First-principles data

1. monoclinic Hf3Mo2C4 in C2/m, monoclinic, (31-2) facet: RPBE DFT-RPBE adsorption energy E_ads of H -0.59 eV, DFT-RPBE adsorption energy E_ads of N -1.18 eV, difference in energy of adsorption (H minus N) at the GGA-RPBE level 0.59 eV
2. hexagonal YInSe2 in P63/mmc, hexagonal: r2SCAN volumetric mass density 5.25 g/cc, cohesive energy (E_coh) 4.40 eV atom⁻¹
3. AuBO3 in R-3: r2SCAN+rVV10 magnetization M 0.00 Bohr magnetons per atom
4. Si: silicon with 2 Pd and 1 H added, in charge state +1, structure dd74fc: PBEsol relative energy (starting structure = 0) -0.77 eV